Simulation summary

r²SCAN run on HfCoPtIn (F-43m) finished: nearest neighbours (Co–In) = 2.79 Å, nearest neighbours (Hf–Co) = 2.79 Å, nearest neighbours (Hf–Pt) = 2.79 Å
r²SCAN run on RhIrGa2 (P4/mmm) finished: nearest neighbours (Ir–Ga) = 2.61 Å, nearest neighbours (Rh–Ga) = 2.61 Å
r²SCAN run on Ca3Cu2In4 (C2/m) finished: nearest neighbours (Cu–In) = 2.68 Å, nearest neighbours (Ca–In) = 3.14 Å, nearest neighbours (Ca–Cu) = 3.16 Å
r²SCAN run on ScPd8In2 (C2/m) finished: nearest neighbours (Pd–In) = 2.69 Å, nearest neighbours (Sc–Pd) = 2.73 Å, nearest neighbours (Pd–Pd) = 2.75 Å
r²SCAN run on TiPtAuAl (F-43m) finished: nearest neighbours (Pt–Al) = 2.74 Å, nearest neighbours (Ti–Au) = 2.74 Å
r²SCAN run on Zr2Au3Ga (Pmm2) finished: nearest neighbours (Au–Ga) = 2.58 Å, nearest neighbours (Au–Au) = 2.73 Å, nearest neighbours (Zr–Au) = 2.98 Å, nearest neighbours (Zr–Zr) = 3.00 Å
r²SCAN run on La4OS4Cl2 (Cmc21) finished: nearest neighbours (La–O) = 2.37 Å, nearest neighbours (La–S) = 2.85 Å, nearest neighbours (La–Cl) = 2.94 Å
r²SCAN run on RhPdSb (P4/nmm) finished: nearest neighbours (Pd–Sb) = 2.60 Å, nearest neighbours (Rh–Sb) = 2.61 Å